DFT results

## Ge (space group Cmcm)
r2SCAN+SOC results
mean density of states in a window of roughly ±0.2 eV centred on EF: 0.411 states/eV per atom
avg. Fermi velocity vF: 14.83 10⁵ m/s

## VNbCN (space group R-3m)
MGGAC results
mean density of states in a window of roughly ±0.2 eV centred on EF: 0.416 states/eV per atom

## ordered Ta0.5Nb0.5Al2 (space group No. 216)
r²SCAN results
mean density of states in a window of roughly ±0.2 eV centred on EF: 0.620 states/eV per atom
orientationally averaged unscreened plasma frequency: 5.142 eV
ρ × λ (directional average): 10.49 10⁻¹⁶ Ω m²

## TiTa4Mo (space group C2/m), -0.75% uniaxial strain along [100]
r²SCAN results
mean density of states in a window of roughly ±0.2 eV centred on EF: 1.219 states/eV per atom
ΔE vs. the undeformed cell: 0.546 meV per atom
σ (uniaxial, tension positive): -1.335 GPa